DFT results

Task: estimate the DFT-HSE06 result for BaSeF (space group Cmce).
Answer: calculated least direct gap 2.63 eV

Q: What does DFT-HSE06 give for AlNaO4Si (space group Pca21)?
A: The calculated band gap is 6.6 eV.

Q: What does DFT-r2SCAN give for SSe3Zn4 (space group I-42m)?
A: The energy to give off solid Se is 1.69 eV per Se atom and the mass that the first step gives off as Se is 44.7 %.

Q: What does r2SCAN+DMFT on the frontier bands at 600 K give for perovskite O3SmV (remark: 4f moments left out)?
A: The instantaneous local moment along one axis by DMFT on the frontier bands is 1.99 μB.